Computed values

Within r2SCAN, CaCuPuSe$_{3}$ (Cmcm, no. 63) is found to have a Pu-projected spin moment magnitude from a calculation with spin-orbit coupling of 4.61 μ_B and a total spin magnetization with SOC of 4.84 μB per formula unit.
Within r2SCAN+rVV10, NpSeI (Pmmn, no. 59) is found to have a Np-projected spin moment magnitude from a calculation with spin-orbit coupling of 3.60 μ_B.
Within r2SCAN+U, Tl$_{3}$Cd$_{2}$NiF$_{9}$ (P$\bar{3}$m1, no. 164) is found to have a Ni-projected spin moment magnitude from a calculation with spin-orbit coupling of 1.75 μ_B.
Within r2SCAN, Y2Fe2RhIr2B4 (Fmmm) is found to have a Fe-projected spin moment magnitude from a calculation with spin-orbit coupling of 2.26 μ_B.
CaCu3Cr2Sb2O12 (Pn-3) was studied in r2SCAN+U, where its Cu-projected spin moment magnitude from a calculation with spin-orbit coupling equals 0.65 μ_B, its Cr-projected spin moment magnitude from a calculation with spin-orbit coupling equals 2.40 μ_B and its total spin magnetization with SOC equals 3.00 μB per formula unit.
Ce2ICl5 (Pm) was studied in r2SCAN+U, where its Ce-projected spin moment magnitude from a calculation with spin-orbit coupling equals 0.98 μ_B and its total spin magnetization with SOC equals 1.98 μB per formula unit.
Within r2SCAN, EuHf(BO$_{3}$)$_{2}$ (R$\bar{3}$, no. 148) is found to have a Eu-projected spin moment magnitude from a calculation with spin-orbit coupling of 6.76 μ_B and a total spin magnetization with SOC of 6.98 μB per formula unit.
Within r2SCAN, Fe$_{4}$Ni$_{15}$Sb (P4/mmm, no. 123) is found to have a Fe-projected spin moment magnitude from a calculation with spin-orbit coupling of 3.21 μ_B.
Within r2SCAN, LiScNpS4 (Imma) is found to have a Np-projected spin moment magnitude from a calculation with spin-orbit coupling of 2.78 μ_B.
Within r2SCAN, U$_{2}$O$_{2}$Se (P$\bar{3}$m1, no. 164) is found to have a U-projected spin moment magnitude from a calculation with spin-orbit coupling of 1.98 μ_B.
Within r2SCAN+U+rVV10, SnV3Br8 (R-3m) is found to have a V-projected spin moment magnitude from a calculation with spin-orbit coupling of 2.62 μ_B.
Within r2SCAN+U, ZnW2O6 (Cc) is found to have a W-projected spin moment magnitude from a calculation with spin-orbit coupling of 0.38 μ_B and a total spin magnetization with SOC of 0.96 μB per formula unit.
Within r2SCAN, V$_{6}$CoAu (Pm$\bar{3}$, no. 200) is found to have a Co-projected spin moment magnitude from a calculation with spin-orbit coupling of 1.03 μ_B and a total spin magnetization with SOC of 0.55 μB per formula unit.
Sc$_{5}$Co$_{2}$Ir (I4/mcm, no. 140) was studied in r2SCAN, where its Sc-projected spin moment magnitude from a calculation with spin-orbit coupling equals 0.14 μ_B and its Co-projected spin moment magnitude from a calculation with spin-orbit coupling equals 0.79 μ_B.
Hf$_{2}$VTe$_{4}$ (C2/m, no. 12) was studied in r2SCAN+rVV10, where its V-projected spin moment magnitude from a calculation with spin-orbit coupling equals 2.32 μ_B.
MnAuSb (F-43m) was studied in r2SCAN, where its Mn-projected spin moment magnitude from a calculation with spin-orbit coupling equals 3.88 μ_B, its Sb-projected spin moment magnitude from a calculation with spin-orbit coupling equals 0.16 μ_B and its total spin magnetization with SOC equals 3.79 μB per formula unit.
Hf$_{3}$FeGa$_{3}$Ge$_{2}$ (P$\bar{6}$2m, no. 189) was studied in r2SCAN, where its Fe-projected spin moment magnitude from a calculation with spin-orbit coupling equals 1.21 μ_B.
Mn$_{6}$RhPt (P4/mmm, no. 123) was studied in r2SCAN, where its Rh-projected spin moment magnitude from a calculation with spin-orbit coupling equals 0.16 μ_B and its total spin magnetization with SOC equals 7.08 μB per formula unit.
Within r2SCAN, Na$_{2}$ThPuF$_{8}$ (I$\bar{4}$m2, no. 119) is found to have a Pu-projected spin moment magnitude from a calculation with spin-orbit coupling of 4.91 μ_B and a total spin magnetization with SOC of 5.84 μB per formula unit.
TaFe$_{4}$Au (F$\bar{4}$3m, no. 216) was studied in r2SCAN, where its Ta-projected spin moment magnitude from a calculation with spin-orbit coupling equals 0.80 μ_B, its Fe-projected spin moment magnitude from a calculation with spin-orbit coupling equals 2.60 μ_B and its total spin magnetization with SOC equals 8.91 μB per formula unit.
Within r2SCAN, Li$_{3}$CmBi$_{2}$ (P$\bar{3}$m1, no. 164) is found to have a Cm-site μ$_{spin}$ magnitude (incl. SO coupling) of 6.78 μ_B and a total spin magnetization with SOC of 6.87 μB per formula unit.
Cs$_{2}$Na$_{2}$IrO$_{4}$ (C2/m, no. 12) was studied in r2SCAN, where its Ir-projected spin moment magnitude from a calculation with spin-orbit coupling equals 1.13 μ_B and its O-projected spin moment magnitude from a calculation with spin-orbit coupling equals 0.26 μ_B.
Within r2SCAN+U, CuMnAm$_{2}$O$_{6}$ (P2$_{1}$/c, no. 14) is found to have a Cu-projected spin moment magnitude from a calculation with spin-orbit coupling of 0.54 μ_B, a Mn-projected spin moment magnitude from a calculation with spin-orbit coupling of 2.85 μ_B, an Am-projected spin moment magnitude from a calculation with spin-orbit coupling of 5.06 μ_B and a total spin magnetization with SOC of 13.67 μB per formula unit.
Within r2SCAN, La$_{5}$Sc$_{4}$Sn$_{4}$ (I4/m, no. 87) is found to have a La-projected spin moment magnitude from a calculation with spin-orbit coupling of 0.33 μ_B, a Sc-projected spin moment magnitude from a calculation with spin-orbit coupling of 0.33 μ_B and a total spin magnetization with SOC of 6.12 μB per formula unit.
Cs2CaPuCl6 (Fm-3m) was studied in r2SCAN+rVV10, where its Pu-projected spin moment magnitude from a calculation with spin-orbit coupling equals 5.22 μ_B and its total spin magnetization with SOC equals 5.86 μB per formula unit.
CuNiPt$_{2}$O$_{6}$ (Cmmm, no. 65) was studied in r2SCAN+U, where its Cu-projected spin moment magnitude from a calculation with spin-orbit coupling equals 0.66 μ_B.
Within r2SCAN, Hf2NiPt9 (P4/mmm) is found to have a Ni-projected spin moment magnitude from a calculation with spin-orbit coupling of 1.30 μ_B.
Within r2SCAN+rVV10, K$_{4}$AmP$_{2}$S$_{8}$ (Ibam, no. 72) is found to have an Am-projected spin moment magnitude from a calculation with spin-orbit coupling of 6.35 μ_B.
PdPt$_{3}$Cu$_{2}$ (P$\bar{3}$m1, no. 164) was studied in r2SCAN, where its Pd-projected spin moment magnitude from a calculation with spin-orbit coupling equals 0.30 μ_B and its total spin magnetization with SOC equals 0.47 μB per formula unit.
Within r2SCAN+U+rVV10, WOCl3 (P42/mnm) is found to have a W-projected spin moment magnitude from a calculation with spin-orbit coupling of 0.39 μ_B.
CsNa2PuI6 (R3) was studied in r2SCAN+rVV10, where its Pu-projected spin moment magnitude from a calculation with spin-orbit coupling equals 4.76 μ_B and its total spin magnetization with SOC equals 4.87 μB per formula unit.
TaFeCoPt (Pmmm, no. 47) was studied in r2SCAN, where its Ta-projected spin moment magnitude from a calculation with spin-orbit coupling equals 0.44 μ_B, its Fe-projected spin moment magnitude from a calculation with spin-orbit coupling equals 2.32 μ_B, its Co-projected spin moment magnitude from a calculation with spin-orbit coupling equals 0.55 μ_B and its total spin magnetization with SOC equals 1.97 μB per formula unit.